Compound & Symmetry & Functional & C$_{33}$ [GPa] & C$_{44}$ [GPa] & Poisson's ratio from the Hill-averaged bulk and shear moduli \\
\hline
KScNb$_2$O$_6$ & P4/mmm & PBEsol & 438.2 & 8.80 & 0.393 \\